Simulation summary

According to HSEsol, a F–vacancy defect pair (F_O–V_Mg) in rock-salt magnesium monoxide (lowest-energy configuration for each charge state) (remark: the supercell may bias an open shell's anisotropy; not checked against measurements) has a lowest of the three principal elastic dipole components, charge +1, Fermi level pinned to the VBM (positive = lattice dilation) of 0.9 eV, an intermediate principal double-force moment of the defect (elastic dipole, positive = expansive), charge +1, Fermi level at the top of the valence band of 2.7 eV and a largest eigenvalue of the defect force-dipole tensor at charge +1, with the Fermi level at the valence band edge (positive when the defect expands the lattice) of 3.0 eV.